When V_O + H near the interface of a-HfO2 on a-InGa3Zn2O8 (2.5 Å into the amorphous InGa3Zn2O8 from interface 1) is calculated with DFT-HSE06 (remark: one site in one model; the passivant doesn't stay bonded at the defect; includes a wider rearrangement of the stack; not checked against measurements), the E_b (positive if bound) vs. interstitial H 4.9 Å into amorphous InGa3Zn2O8, E_F at the conduction band minimum of amorphous InGa3Zn2O8 is 0.00 eV.